DFT results

formula  symmetry  case  method  remark  result
N2H4(ads) on dehydrated amorphous SiO2, 1.4 free OH per 100 Å², strained Si exposed  -  coverage 0.69 per nm², intact  r2SCAN+rVV10  this method missed its lab check; one small patch, and a learned potential made the glass; the surface is metastable, as it has a lower form  adsorption energy (negative if bound) -1.81 eV
single Al adatom on monolayer MoS2 under 1.5% of biaxial tension  -  -  HSE06+D3(BJ)//r2SCAN+rVV10  the same calculation in r2SCAN+rVV10 missed its lab check on metal adatoms; the program warned about an electronic state; may depend on the cell and k-mesh  E_ads (vs. isolated atom, negative = bound) -1.961 eV
trigonal Al3Ni2  P-3m1, no. 164  interstitial N (N_i)  LAK + defect scattering theory  not checked against measurements  average residual resistivity per at.% over crystal directions, dilute limit 30.2 μΩ cm per at.%
polar orthorhombic (Pca21) ZrO2 with Y on 6.25% of the cation sites, Ce on 3.12% of the cation sites and compensating vacancies on 1.56% of the O sites  -  stress-free, one quasi-random Zr29Y2CeO63 cell, uniform polarization reversal with the polar and spacer layers swapping roles  r2SCAN+rVV10  -  volume per cation at the transition state 34.48 Å^3; calculated VBM–CBM gap (at the transition state) 2.33 eV
sublimation 1/2 Ga2(C7H17N2)2Cl2H2(s) → GaC7ClH18N2(g) (C7H17N2 has SMILES CN(C)CC(C)(C)C[NH-])  -  molecular crystal, space group P21/c, 2 formula units per primitive cell  rev-vdW-DF2  this method missed its lab check on differences between like compounds; this functional's sublimation energies depend on the pseudopotentials  energy of sublimation in the static-lattice approximation 127.7 kJ mol⁻¹; estimated sublimation enthalpy ΔH_sub at 298 K (static ΔE_sub − 2RT) 122.7 kJ mol⁻¹
Ta3N5 (amorphous)  -  one H2O molecule, at one cell's lowest site, centred 2.33 Å from the nearest atom of the undisturbed glass, closest contact H to N 2.20 Å  rev-vdW-DF2 on r2SCAN+rVV10 geometries  not checked against measurements; a learned potential made the glass; for the intact gas, which may also react with the glass  energy of solution from the gas phase (negative if energetically favourable) -0.49 eV
rhombohedral GaInZnO4  R3m, no. 160  O vacancy, ordered model, (1 Ga + 3 In)-coordinated O site, charge +2, no free-carrier scattering, 1e20 defects/cm³  PBEsol (partly with r2SCAN force constants) + T-matrix and Boltzmann transport  the same calculation in r2SCAN missed its lab check on dopants that give free carriers; the defect's scattering is probably a little low; the real, disordered material conducts heat much less well; a lower structure may have been missed; this charge state may not be the stable one  lattice thermal conductivity perpendicular to the c axis at 300 K 21.2 W/(m K); lattice contribution to the thermal conductivity in the c direction at 300 K 16.0 W/(m K)
amorphous indium gallium zinc oxide with an atomic ratio of In:Ga:Zn = 1:4:1  -  H atom (neighbours Zn at 1.70 Å (which has 3 O), In at 2.04 Å (4 O); nearest O at 2.66 and 2.71 Å) at an O vacancy holding one H (charge 0; as H on metal; the missing O was bonded to 1 In, 1 Ga and 1 Zn; nearest metals Ga at 1.7 Å, In at 1.8 Å, Zn at 2.1 Å, Ga at 3.5 Å and Zn at 3.6 Å)  r²SCAN  not checked against measurements; a learned potential made the glass; it may ionize in a larger cell; this form is never the stable one in HSE06  A_iso(¹H) 299 MHz; principal hyperfine parameter A_ii of ¹H (smallest in magnitude) 295 MHz; principal value of A(¹H) with the second-largest magnitude 296 MHz; ¹H HFCC (largest-magnitude principal component) 307 MHz
the gas-phase protolysis Ir(acac)(cod) + HI → Ir(cod)I + Hacac  -  Hacac: acetylacetone (enol), acac: acetylacetonate, cod: 1,5-cyclooctadiene  transition-state theory with Eckart tunneling on ωB97M-V//ωB97X-D3(BJ)  this method missed its lab check on rates  log₁₀ of the second-order rate constant (cm³ molecule⁻¹ s⁻¹) in the infinite-pressure limit at 100 °C -17.2; log₁₀ of the second-order rate constant (cm³ molecule⁻¹ s⁻¹) in the infinite-pressure limit at 200 °C -16.5; log₁₀ of the second-order rate constant (cm³ molecule⁻¹ s⁻¹) in the infinite-pressure limit at 300 °C -16.0; log₁₀ of the second-order rate constant (cm³ molecule⁻¹ s⁻¹) in the infinite-pressure limit at 400 °C -15.6
NiSi(010) (Pnma, b < a and b < c) with 14.2 F atoms per nm² adsorbed on the clean surface  -  removal of one surface atom as NiF2(g), 1.13 nm² cell  RPBE//r2SCAN+rVV10  not checked against measurements; a rebuilt layer, which a real surface needn't reach; an upper bound; the starting surface has a lower form  energy of removal at the most favourable site found, using surface ligands where any are needed 4.33 eV
antipolar orthorhombic (Pbca) ZrO2 doped with 3.12 cat.% Mg, charge-compensated by oxygen vacancies on 1.56% of the O sites  -  clamped to the polar phase's (001) plane at +2% biaxial strain, in its own lowest orientation, one quasi-random Zr31MgO63 cell  r²SCAN  not checked against measurements  film energy relative to the polar orthorhombic phase (Pca2_1) film -12.7 meV per formula unit
protolytic equilibrium [Ti(C2O4)(OH)2(H2O)2] ⇌ [Ti(C2O4)(OH)3(H2O)]⁻ + H⁺ in aqueous medium  -  ligand, in any protonation state: oxalate  PBE0-D3(BJ)/SMD//B3LYP-D4 with 12 explicit outer waters  the same calculation in ωB97M-V/SMD missed its lab check; the method's mean absolute error on like measurements is 2.2 log units  acidity constant pK_a at 25 °C 3.0
zinc-blende InP  F-43m  Ge migration by the vacancy mechanism, path: the lowest for long-range travel, on In's site, paired with a vacancy of In, charge -2  HSE06  the same calculation in r2SCAN missed its lab check  migration volume (positive if pressure raises the barrier) -1.3 Å^3; lowest slope of migration energy vs. tensile biaxial strain in the (001) plane among hop orientations -54 meV/%; strain derivative of the migration barrier for biaxial strain in the (001) plane (tensile positive), maximum over orientations 124 meV/%; minimum strain derivative of the migration barrier over orientations, uniaxial stress along [110] (tensile strain positive) -31 meV/%; highest change in migration barrier per unit tensile strain over all orientations, uniaxial stress along [110] 67 meV/%
amorphous HfO2 with 6.7 OH per nm²  -  butyltrihydroxysilane adsorbed, 1.19 nm² cell  transition-state theory on HSE06-D3(BJ)//r2SCAN+rVV10  not checked against measurements; one patch of a glass that a learned potential made  Arrhenius activation energy of molecular desorption at 250 °C 1.93 eV; log10 of the first-order rate constant for molecular desorption in s⁻¹ at 150 °C -2.4; log10 of the first-order rate constant for molecular desorption in s⁻¹ at 250 °C 2.0; log10 of the first-order rate constant for molecular desorption in s⁻¹ at 350 °C 4.9; log10 of the first-order rate constant for molecular desorption in s⁻¹ at 450 °C 7.1
hexagonal TaN  P-6m2, no. 187  (0001) cleavage, WC-type structure, cut between atomic planes 1.44 Å apart, with Ta outermost on one side and N on the other  r²SCAN  r2SCAN probably overstates the clean faces' magnetism  normal traction T_n at rigid opening δ = 0.15 Å 49.1 GPa; normal traction T_n at rigid opening δ = 0.3 Å 78.4 GPa; normal traction T_n at rigid opening δ = 0.45 Å 91.8 GPa; normal traction T_n at rigid opening δ = 0.56 Å 94.2 GPa; normal traction T_n at rigid opening δ = 0.6 Å 93.9 GPa; normal traction T_n at rigid opening δ = 0.8 Å 82.8 GPa
outward C diffusion at PtSi(011) (Si-terminated)  -  axes b < a < c, 1.3 C atoms/nm², from its most stable site 2.37 to 4.73 Å deep to that up to 2.37 Å deep  rev-vdW-DF2  not checked against measurements  effective barrier for the overall process, ZPE not included 0.74 eV; zero-point energy correction to the barrier -0.05 eV; pre-exponential factor at 300 °C 1e+13 s⁻¹